We ran r2SCAN+rVV10 on BaAu2GeSe4 [I222] (300 K) and found that its 50% thermal conductivity accumulation frequency at 100 nm grain size is 29 cm⁻¹ and its 90% thermal conductivity accumulation frequency at 100 nm grain size is 75 cm⁻¹.

We ran r2SCAN+U on Na2CoGeO4 [Pmn21] (300 K) and found that its 50% thermal conductivity accumulation frequency at 100 nm grain size is 79 cm⁻¹ and its 90% thermal conductivity accumulation frequency at 100 nm grain size is 184 cm⁻¹.

We ran r²SCAN on Ba2MgGa2P4 [C2/m] (300 K) and found that its 50% thermal conductivity accumulation frequency at 100 nm grain size is 57 cm⁻¹ and its 90% thermal conductivity accumulation frequency at 100 nm grain size is 190 cm⁻¹.

We ran r2SCAN+U on Mg2FeF6 [P42/mnm] (300 K) and found that its 50% thermal conductivity accumulation frequency at 100 nm grain size is 113 cm⁻¹ and its 90% thermal conductivity accumulation frequency at 100 nm grain size is 266 cm⁻¹.